Computed values

SevenNet-0+D3(BJ) (machine-learned potential) predicts that ordered ZnS0.8Te0.2 (R3m) (under an applied pressure of 1.5 GPa) has an atomic volume of 20.7 Å³/atom.